r2SCAN+SOC run on tetragonal MnAgZnIn (P4mm) finished: magnetic moment = 0.89 μB per atom
DFT (PBEsol) run on BaSi4O9 (P-6c2) finished: formation enthalpy = -2.94 eV/atom
r2SCAN+D3(BJ) run on monoclinic F (C2/m) finished: lattice angle β of the conventional cell = 117.5 degrees
DFT (PBEsol) run on trigonal PdAuPtSn2 (P3m1) finished: calculated E_gap = 0.00 eV
DFT (PBEsol) run on monoclinic Cu2CrAlO4 (C2/m) finished: me* = 1.14 m₀
HSE06+D3 run on triclinic PdSe2Br2Cl4 (P-1), at 6 GPa (remark: doubtful: the cells may differ in a second way, such as a distortion that only some of them made, so their differences needn't come from the stated change) finished: frequency of the lowest Γ-point optical mode (negative values denote imaginary frequencies) = 59.17 1/cm
RS-DDH run on LiIO3 (P63), at 10 GPa finished: calculated E_gap = 5.14 eV [lab value: LiIO3 (P63) at ambient pressure: band gap = 4.37 eV (298 K)]
HSE06 hybrid DFT run on cubic Ga4Sb3P (P-43m) finished: formation enthalpy = -0.26 eV/atom
r2SCAN+D3(BJ) run on monoclinic In2PSb (Cm) finished: calculated direct band gap = 0.251 eV
WC run on Cu3Au-type Pt3In, uniaxial strain ∥ [001]: +1.2% finished: near-Fermi-level density of states (DOS, window half-width ≈ 0.2 eV) = 0.774 states/eV per atom, mean carrier speed at the Fermi energy = 3.858 10⁵ m/s
r2SCAN+D3(BJ) run on rhombohedral Cu2MoBr6 (R-3), -1.2% isotropic strain within the (0001) plane finished: a-axis length = 6.488 angstrom, unit-cell edge length c = 18.63 angstrom, density = 5.152 g/cc, ⟨dNN⟩ = 2.358 angstrom, min. Mo–1NN distance = 2.563 angstrom, longest Mo bond length in the first coordination shell = 2.563 angstrom
GAM run on rhombohedral NaSr2InBr6 (R3) finished: me* = 0.88 m₀
MACE-MPA-0 (machine-learned potential) run on monoclinic Pd5Ge (C2/m) finished: frequency of the lowest Γ-point optical mode (negative values denote imaginary frequencies) = 67.05 1/cm
DFT (PBEsol) run on orthorhombic Au3Ag (Cmmm) finished: near-Fermi-level density of states (DOS, window half-width ≈ 0.2 eV) = 0.296 states/eV per atom, mean carrier speed at the Fermi energy = 11.60 10⁵ m/s, directionally averaged bare plasma frequency = 8.622 eV, mean ρ0 × λ over crystal directions = 8.662 10⁻¹⁶ Ω m²
DFT (PBEsol) run on cubic LuZrRu2 (Fm-3m) finished: volume = 17.3 Å3/atom
r2SCAN meta-GGA run on cubic SrCaSi (F-43m) finished: direction-averaged hole mass mh (harmonic mean) = 0.640 m₀